First-principles data

formula; symmetry; case; functional; remark; energy of formation [eV per atom]
orthorhombic Sc2InN3 (scandium indium nitride); Immm; -; WC; doubtful: it includes the strain energy of another functional's geometry; -1.3
ZrNbHfCN2; Pmmn; 2 + 2 superlattice; PET-OMat-S (machine-learned potential); -; -1.3